Computed values

Crystal  Symmetry  Case  Functional  Remark  Result
gaseous HfF2(OH)2  -  -  PBE0-D3(BJ)  -  dipole moment 3.44 D; HOMO level -9.67 eV; calculated frontier orbital energy gap 8.97 eV; zero-point vibrational energy (ZPVE) 73.5 kJ/mol; S°_298 384 J/(mol K); harmonic IR peak position of the most intense band 4040 cm-1
zirconium diboride  P6/mmm, no. 191  AlB<sub>2</sub>-type, (10-11)[-12-10] shear, other stress components relaxed  r2SCAN  -  d(Zr–B) of the most stretched bond at shear strain γ = 0% 2.549 Å; d(Zr–B) of the most stretched bond at shear strain γ = 1.4% 2.564 Å; d(Zr–B) of the most stretched bond at shear strain γ = 3.5% 2.589 Å; d(Zr–B) of the most stretched bond at shear strain γ = 7% 2.632 Å; d(Zr–B) of the most stretched bond at shear strain γ = 10.5% 2.682 Å; d(Zr–B) of the most stretched bond at shear strain γ = 14% 2.734 Å
missing O atom with N added, near the boundary of amorphous HfO<sub>2</sub> on amorphous InGa<sub>3</sub>Zn<sub>2</sub>O<sub>8</sub>  -  a-HfO<sub>2</sub> side of interface 2, d = 0.1 Å  TASK  one site in one model; a metastable level in HSE06; the glass itself may hold the carrier; includes a wider rearrangement of the stack; its depth differs with its charge; the same calculation in HSE06 missed its lab check  +4/+3 trap level above the valence band edge of amorphous InGa<sub>3</sub>Zn<sub>2</sub>O<sub>8</sub> 0.81 eV
titanium disilicide  Fddd, no. 70  free-standing (001) slab, 1.7 nm thick,, a shortest and c longest, 8 atomic planes, 5.1 ordered F adatoms per nm² on the top side, I ∥ [1-10] at 300 K  r2SCAN  not checked against measurements  ballistic conductance divided by width (G<sub>b</sub>/W) 9.09 G₀/nm; Sharvin conductance per unit area 0.413 ×10¹⁵ S/m²; per-area ballistic conductance ratio (G/A)/(G/A)_bulk 0.664; relative conductivity σ/σ<sub>bulk</sub> (constant-τ approximation, same τ for both) 0.465; ballistic conductance ratio G/G<sub>clean</sub> (same crystallographic direction) 0.887
Mo(HI)NI<sub>3</sub> on β-Mo<sub>2</sub>N(001) with both Mo and N atoms in the terminating layer  -  -  optB88-vdW//rev-vdW-DF2  the same calculation in rev-vdW-DF2 missed its lab check; a bond is so stretched that an adsorbate may be little more than its pieces; close to its periodic image, so may depend on the cell's size; some starts fell apart, so it may be short-lived  formation energy ΔE<sub>f</sub> with respect to solid molybdenum and gaseous HI, NH<sub>3</sub> and H<sub>2</sub> -5.98 eV
the aqueous conversion of [Co(C2H7NO)2(H2O)2]²⁺ (octahedral, quartet, ligand bound by 2 alcohol OH and 2 amine N, protonated at coordinated alcohol O ×2) to [Co(C2H7NO)2(H2O)4]²⁺ (octahedral, quartet, ligand bound by 2 amine N, protonated at alcohol O ×2)  -  balanced by liquid water; ligand, in any protonation state: ethanolamine  ωB97M-V/SMD//B3LYP-D4 with no outer waters  not checked against measurements  ΔG°(25 °C) 43.9 kJ/mol
SiHCl3 adsorbed on bare Ge(100), with buckled dimers (p(2×2))  -  coverage 0.78 per nm², reacted: split into SiHCl2 (on Ge) and Cl (on Ge), 1 Si-Cl bond opened  HSE06-D3//r2SCAN+rVV10  the same calculation in r2SCAN+rVV10 missed its lab check; other products may be lower  E<sub>ads</sub> for reactive adsorption from the gas phase (negative if exothermic) -1.86 eV
ligand exchange reaction [NiCl(H<sub>2</sub>O)<sub>5</sub>]⁺ + Cl⁻ → [NiCl<sub>2</sub>(H<sub>2</sub>O)<sub>4</sub>] + H<sub>2</sub>O in water  -  -  ωB97M-V/SMD//B3LYP-D4 with no outer waters  this method missed its lab check; the method's mean absolute error on like measurements is 8.1 log units  log K for binding at 25 °C 5.3; Δ<sub>r</sub>G° at 25 °C -30.2 kJ/mol
CN on Mo(321)  -  supercell area of 1.11 nm²  r2SCAN+rVV10//rev-vdW-DF2  -  average formation energy per adsorbate at a coverage of 0.9 nm⁻², relative to gas-phase CH<sub>4</sub>, NH<sub>3</sub> and H<sub>2</sub> 0.47 eV; average formation energy per adsorbate at a coverage of 2.7 nm⁻², relative to gas-phase CH<sub>4</sub>, NH<sub>3</sub> and H<sub>2</sub> 0.42 eV; average formation energy per adsorbate at a coverage of 5.4 nm⁻², relative to gas-phase CH<sub>4</sub>, NH<sub>3</sub> and H<sub>2</sub> 0.50 eV; average formation energy per adsorbate at a coverage of 6.3 nm⁻², relative to gas-phase CH<sub>4</sub>, NH<sub>3</sub> and H<sub>2</sub> 0.67 eV; average formation energy per adsorbate at a coverage of 8.1 nm⁻², relative to gas-phase CH<sub>4</sub>, NH<sub>3</sub> and H<sub>2</sub> 0.93 eV; average formation energy per adsorbate at a coverage of 9.0 nm⁻², relative to gas-phase CH<sub>4</sub>, NH<sub>3</sub> and H<sub>2</sub> 1.09 eV
lithium–strontium neutral-atom pair in isolation  -  ΔE = E<sub>pair</sub> − ΣE_atom, lowest electronic state identified  scalar-relativistic Hartree-Fock  not checked against measurements  two-body interaction energy at 0.8 Å separation 77.87 eV; two-body interaction energy at 0.9 Å separation 54.40 eV; two-body interaction energy at 1 Å separation 38.39 eV; two-body interaction energy at 1.1 Å separation 27.21 eV; two-body interaction energy at 1.2 Å separation 19.42 eV; two-body interaction energy at 1.3 Å separation 14.06 eV
SiHF<sub>2</sub>* → SiF<sub>2</sub>* + H* on Ir(111)  -  -  harmonic transition-state theory on RPBE//rev-vdW-DF2  the saddle is mainly another motion than the bond's breaking  log10 k<sub>fwd</sub> (s⁻¹) at 200 °C 11.6; log10 k<sub>fwd</sub> (s⁻¹) at 300 °C 11.7; log10 k<sub>fwd</sub> (s⁻¹) at 400 °C 11.8; log10 of the reverse reaction rate per site in s⁻¹ at unit coverages and 300 °C 3.6
gaseous WCl5(OH)⁺  -  doublet, cation of: pentachloro(hydroxo)tungsten  ωB97X-D3(BJ)  -  highest Hirshfeld atomic spin density on any Cl atom 0.50; Hirshfeld fragment spin population ρ<sub>spin</sub> of the hydroxo ligand 0.00
homogeneous gas reaction HfF<sub>4</sub> + SiH<sub>3</sub> → HfF<sub>3</sub> + SiH<sub>3</sub>F (abstraction route)  -  -  r2SCAN-D4//ωB97X-D3(BJ)  the same calculation in ωB97M-V missed its lab check on transition metals' reaction enthalpies; strong spin-orbit coupling is left out  heat of reaction ΔH at 298 K 44.8 kJ/mol
an O vacancy with added N near the interface of amorphous SiO2 on amorphous InGaZnO4  -  6.4 Å into the amorphous InGaZnO4 from interface 1  r2SCAN  one site in one model; shallow levels aren't counted; includes a wider rearrangement of the stack  equilibrium charge state for E<sub>F</sub> = E<sub>VBM</sub> of a-InGaZnO<sub>4</sub> 4 e; most stable charge state when E<sub>F</sub> lies at the CBM of a-InGaZnO<sub>4</sub> -1 e
a-In-Ga-O (cation ratio In:Ga = 3:1)  -  In atom (bonded to 5 O; 3.76 Å from the defect) at an O vacancy holding one H (charge -1; as H on metal; the missing O was bonded to 3 In and 1 Ga; nearest metals In at 2.0 Å, Ga at 2.1 Å, In at 2.5 Å, In at 3.3 Å and In at 3.6 Å)  r2SCAN  not checked against measurements; a learned potential made the glass; it may ionize in a larger cell; metals trap two of the electrons, and in HSE06 such forms are almost never as stable as charge +1; includes a lasting rearrangement of the glass; without the cell's charged background, about 0.2 eV higher per unit of positive charge; with the core hole its sign may differ  initial-state In 1s core-level binding energy shift relative to the In average in the defect-free film -0.15 eV; In 1s BE shift (initial state only, same atom, defective minus pristine) 0.07 eV
aqueous-phase ligand substitution step [Pt(H<sub>2</sub>O)<sub>4</sub>]²⁺ + NH<sub>2</sub>OH ⇄ [Pt(NH<sub>2</sub>OH)(H<sub>2</sub>O)<sub>3</sub>]²⁺ + H<sub>2</sub>O  -  ligand, in any protonation state: hydroxylamine  r2SCAN-D4/SMD//B3LYP-D4 with no outer waters  the same calculation in ωB97M-V/SMD missed its lab check; the method's mean absolute error on like measurements is 8.8 log units  log K for binding at 25 °C 15.5
reaction HCl* → Cl* + H* on Si-terminated CoSi2(111) precovered with 2.0 Co(Cp) per nm²  -  supercell area of 1.49 nm²  harmonic transition-state theory on optB88-vdW//rev-vdW-DF2  the same calculation in rev-vdW-DF2 missed its lab check on clean surfaces' barriers; the barrier may be too low, as DFT didn't follow the whole path  log10 k<sub>fwd</sub> (s⁻¹) at 200 °C 13.0; log10 k<sub>fwd</sub> (s⁻¹) at 300 °C 13.1; log10 k<sub>fwd</sub> (s⁻¹) at 400 °C 13.1; log10 of the reverse reaction rate per site in s⁻¹ at unit coverages and 300 °C 4.8
lone Ir atom on a substrate-free pristine 1T-ZrS<sub>2</sub> single layer  -  -  rev-vdW-DF2 on r2SCAN+rVV10 geometries  the same calculation in r2SCAN+rVV10 missed its lab check  E<sub>sheet</sub> + E<sub>free</sub> atom − E<sub>sheet</sub>+atom at the most stable site 5.63 eV
a free-standing (100) film of 6 cation layers cut from antipolar orthorhombic (Pbca) HfO2  -  indexed on a 10.0 × 5.2 × 5.0 Å cell, bare  r2SCAN+rVV10  the same calculation in HSE06 missed its lab check; the k-mesh can miss a band edge  depth of the bulk valence band maximum below the average of the two surface vacuum levels 7.98 eV
tetragonal polymorph of HfO<sub>2</sub> (P42/nmc) with 12.5% of its cation sites taken by Lu and 12.5% by Nb  -  unstressed, disorder represented by a single Hf<sub>24</sub>Lu<sub>4</sub>Nb<sub>4</sub>O<sub>64</sub> quasirandom cell  r2SCAN+rVV10  not checked against measurements  shortest lattice parameter of the pseudocubic cell 5.067 Å; middle pseudocubic lattice parameter 5.082 Å; pseudocubic long-axis length 5.167 Å
low-density a-InGaZnO<sub>4</sub> (ρ = 5.53 g/cm³)  -  O atom (bonded to 1 In and 2 Ga; 2.55 Å from the defect) at an O vacancy (charge +2; the missing O was bonded to 2 Ga and 3 Zn; nearest metals Zn at 2.1 Å, Ga at 2.2 Å, Zn at 2.4 Å, Zn at 2.4 Å and Ga at 2.8 Å)  LAK on r2SCAN geometries  such values missed their lab check; a learned potential made the glass; includes a lasting rearrangement of the glass  ¹⁷O quadrupole coupling constant (C_Q) 4.69 MHz
adsorbed AsH<sub>3</sub> on β-Si<sub>3</sub>N<sub>4</sub>(0001) with surface densities of 6.0 nm⁻² OH and 6.0 nm⁻² NH  -  associative (non-dissociative) adsorption at 0.67 nm⁻²  HSE06-D3//r2SCAN+rVV10  not checked against measurements; the surface is metastable, as it has a lower form  energy of adsorption, negative when adsorption is favorable -0.38 eV
molybdenum disilicide  I4/mmm, no. 139  tin atom occupying a molybdenum lattice site (Sn<sub>Mo</sub>), Δμ<sub>i</sub> ≤ 0 and vacancy E<sub>f</sub> ≥ 0 as the only bounds on the rich limits, no limits from other compounds  optB86b-vdW on r2SCAN geometries  not checked against measurements; may not be converged with the cell's size  solution energy of Sn under Mo-rich conditions, relative to bulk Sn 5.87 eV; solution energy of Sn under Si-rich conditions, relative to bulk Sn 4.49 eV
thermal ALD of NbSi2 on Si-terminated NbSi2(10-12) from Nb(CH3)3Cl2, then SiH3Cl  -  doses: 10 Pa for 2 s then 100 Pa for 10 s, with 5 s purges  a mean-field microkinetic model on r2SCAN+rVV10//rev-vdW-DF2 (worse than guessing on published processes)  this model missed its lab check; the model has no sink for the precursor's carbon, so any that stays limits growth; some by-products' volatility is assumed; saturation is unsure, as dense layers rebuild the surface; no growth of NbSi2; that may be false, as this functional puts deposition too far uphill  net growth per cycle (GPC) of Nb at 100 °C 0.00 atoms/nm²; net growth per cycle (GPC) of Si at 100 °C 0.00 atoms/nm²